Simulation summary

According to BEEF-vdW on rev-vdW-DF2 geometries, an ordered monolayer of the amine C8H19N (R-NH2 → RNH2*, R = octyl) on bare Ni(111) surface (remark: not checked against measurements; a small difference, which magnifies errors; at one density or more, not every molecule is bonded to the surface) has a reaction energy per added molecule (on going from 4.81 to 5.50 per nm², negative if favourable) of -0.9 eV.

At the r²SCAN+rVV10 on rev-vdW-DF2 geometries level, an ordered monolayer of the thiol C11H24S (R-SH → RS* + H*, R = undecyl, H* on a surface anion) on bare rutile SnO2(110) (remark: not checked against measurements; sensitive to the slab's thickness; a small difference, which magnifies errors) shows a reaction energy per added molecule (on going from 2.33 to 3.11 per nm², negative if favourable) of -2.4 eV and a reaction energy per added molecule (on going from 3.11 to 4.66 per nm², negative if favourable) of -0.9 eV.

At the optB88-vdW on rev-vdW-DF2 geometries level, an ordered monolayer of the amine C8H19N (R-NH2 → RNH2*, R = octyl) on bare β-Mo2N(001) (remark: not checked against measurements; r2SCAN+rVV10's magnetism here may be an artefact; the uncoated surface has a lower, rebuilt form; a small difference, which magnifies errors) shows a reaction energy per added molecule (on going from 3.69 to 5.54 per nm², negative if favourable) of -1.7 eV.

At the r²SCAN+rVV10 on rev-vdW-DF2 geometries level, an ordered monolayer of the alcohol C12H26O (R-OH → RO* + ½ H2, R = dodecyl) on bare NiAl(110) (remark: not checked against measurements; a small difference, which magnifies errors) shows a reaction energy per added molecule (on going from 3.46 to 4.33 per nm², negative if favourable) of -2.3 eV.

According to optB88-vdW on rev-vdW-DF2 geometries, an ordered monolayer of the thiol C12H26S (R-SH → RS* + H*, R = dodecyl, H* on a surface anion) on bare hexagonal La2O3(0001) (remark: not checked against measurements; a small difference, which magnifies errors; at one density or more, includes a rearrangement of the surface) has a reaction energy per added molecule (on going from 2.99 to 3.74 per nm², negative if favourable) of -4.0 eV and a reaction energy per added molecule (on going from 3.74 to 4.99 per nm², negative if favourable) of 0.2 eV.

At the r²SCAN+rVV10 on rev-vdW-DF2 geometries level, an ordered monolayer of the carboxylic acid C13H10O2 (R-COOH → RCOO* + H*, R = biphenyl-4-yl, H* on a surface anion) on clean rutile TiO2(110) slab (remark: not checked against measurements; sensitive to the slab's thickness; a small difference, which magnifies errors; at one density or more, not every molecule is bonded to the surface; at one density or more, protons moved, so the layer isn't quite the equation's product) shows a reaction energy per added molecule (on going from 3.49 to 5.23 per nm², negative if favourable) of -1.9 eV.

At the rev-vdW-DF2 level, an ordered monolayer of the phosphonic acid C11H26NO3P (R-PO(OH)2 → RPO3H* + ½ H2, R = 11-aminoundecyl) on bare Au(111) surface (remark: not checked against measurements; without the herringbone reconstruction; a small difference, which magnifies errors) shows a reaction energy per added molecule (on going from 3.43 to 3.92 per nm², negative if favourable) of -1.3 eV and a reaction energy per added molecule (on going from 3.92 to 4.58 per nm², negative if favourable) of -1.8 eV.

According to BEEF-vdW on rev-vdW-DF2 geometries, an ordered monolayer of the carboxylic acid C8H8O2 (R-COOH → RCOO* + ½ H2, R = benzyl) on uncoated TiN(100) substrate (remark: not checked against measurements; a small difference, which magnifies errors) has a reaction energy per added molecule (on going from 3.20 to 3.74 per nm², negative if favourable) of -2.1 eV and a reaction energy per added molecule (on going from 3.74 to 4.48 per nm², negative if favourable) of -2.0 eV.

According to rev-vdW-DF2, an ordered monolayer of the amine C10H6F17N (R-NH2 → RNH2*, R = 1H,1H,2H,2H-perfluorodecyl) on bare GaN(10-10) (remark: not checked against measurements; a small difference, which magnifies errors; at one density or more, protons moved, so the layer isn't quite the equation's product) has a reaction energy per added molecule (on going from 2.03 to 2.43 per nm², negative if favourable) of -2.7 eV and a reaction energy per added molecule (on going from 2.43 to 3.04 per nm², negative if favourable) of -2.6 eV.

According to r²SCAN+rVV10 on rev-vdW-DF2 geometries, an ordered monolayer of the phosphonic acid C6H6F9O3P (R-PO(OH)2 → RPO3H* + ½ H2, R = 1H,1H,2H,2H-perfluorohexyl) on bare Ta(110) surface (remark: not checked against measurements; a small difference, which magnifies errors) has a reaction energy per added molecule (on going from 2.61 to 3.26 per nm², negative if favourable) of -4.0 eV and a reaction energy per added molecule (on going from 3.26 to 3.72 per nm², negative if favourable) of -3.2 eV.

At the BEEF-vdW on rev-vdW-DF2 geometries level, an ordered monolayer of the aminosilane C22H49NSi (O-H* + R-SiMe2(NMe2) → O-SiMe2R* + HNMe2, R = octadecyl) on α-Al2O3(1-102), hydroxylated with 4.1 singly coordinated (terminal) OH and 4.1 bridging OH per nm² (remark: not checked against measurements; a small difference, which magnifies errors) shows a reaction energy per added molecule (on going from 2.05 to 2.74 per nm², negative if favourable) of -1.0 eV.

According to BEEF-vdW on rev-vdW-DF2 geometries, an ordered monolayer of the amine C8H19N (R-NH2 → RNH2*, R = octyl) on (001) face of bare monoclinic ZrO2 (remark: not checked against measurements; the surface may rebuild to a lower form; a small difference, which magnifies errors; at one density or more, includes a rearrangement of the surface) has a reaction energy per added molecule (on going from 2.48 to 3.73 per nm², negative if favourable) of -1.3 eV.

At the BEEF-vdW on rev-vdW-DF2 geometries level, an ordered monolayer of the thiol C18H38S (R-SH → RS* + H*, R = octadecyl, H* on a surface anion) on uncoated RuO2(110) substrate (remark: not checked against measurements; r2SCAN+rVV10's magnetism here may be an artefact; a small difference, which magnifies errors; at one density or more, without spin, though the layer may be magnetic) shows a reaction energy per added molecule (on going from 2.55 to 3.40 per nm², negative if favourable) of -2.3 eV and a reaction energy per added molecule (on going from 3.40 to 5.10 per nm², negative if favourable) of -2.2 eV.

At the BEEF-vdW on rev-vdW-DF2 geometries level, an ordered monolayer of C6H6O (R-OH → RO* + ½ H2, R = phenyl) on bare Ir(111) surface (remark: not checked against measurements; a thicker slab probably binds a little more strongly; a small difference, which magnifies errors) shows a reaction energy per added molecule (on going from 4.49 to 5.24 per nm², negative if favourable) of 1.5 eV.